Within PBEsol, InZr in P4/mmm is found to have a phonon-limited resistivity at 300 K of 16.1 μΩ cm.
Within r2SCAN, Nb4ZnGaC2 in P-6m2 is found to have a phonon-limited resistivity at 300 K of 42.6 μΩ cm.